harmonic transition-state theory on rev-vdW-DF2 predicts that the reaction Mo((CH3)3CN)2(N(CH3)2)2* → Mo((CH3)3CN)2(CH3NCH2)(N(CH3)2)* + H* on Mo(110) precovered with 3.4 C2H5 per nm² (1.75 nm² cell) (remark: this method missed its lab check on clean surfaces' barriers; the layer rearranges into a higher form than its reference, and a lower one may exist; may be too fast, as any rise to the separated fragments isn't counted) has a log10 of the forward rate constant in s⁻¹ (200 °C) of 9.6, a log10 of the forward rate constant in s⁻¹ (300 °C) of 10.2, a log10 of the forward rate constant in s⁻¹ (400 °C) of 10.7 and a log10 of the reaction probability per collision from the gas (300 °C, if the layer doesn't block it) of 0.0.
harmonic transition-state theory on optB88-vdW//rev-vdW-DF2 gives the dissociation of adsorbed CH3CCHC into adsorbed CH2CCHC and H on Ru(10-15) (remark: the same calculation in rev-vdW-DF2 missed its lab check on barriers) a log10 of the forward rate constant in s⁻¹ (200 °C) of 7.6, a log10 of the forward rate constant in s⁻¹ (300 °C) of 8.5, a log10 of the forward rate constant in s⁻¹ (400 °C) of 9.1 and a log10 of the backward rate constant in s⁻¹ (300 °C, per site at unit coverages) of 7.4.
harmonic transition-state theory on r2SCAN+rVV10//rev-vdW-DF2 predicts that the elementary step Rh(CH2CHCH2)* → Rh* + CH2CHCH2* over the (111) facet of rhodium with oxygen preadsorbed at 11.9 atoms nm⁻² (1.01 nm² cell) (remark: the same calculation in rev-vdW-DF2 missed its lab check on clean surfaces' barriers; the layer rearranges into a higher form than its reference, and a lower one may exist; the barrier may be too high, as the path starts above the reactants' lowest state; the slab's lower magnetic state isn't used) has a log10 of the forward rate constant in s⁻¹ (200 °C) of -15.1, a log10 of the forward rate constant in s⁻¹ (300 °C) of -10.3, a log10 of the forward rate constant in s⁻¹ (400 °C) of -6.9 and a log10 of the backward rate constant in s⁻¹ (300 °C, per site at unit coverages) of -2.6.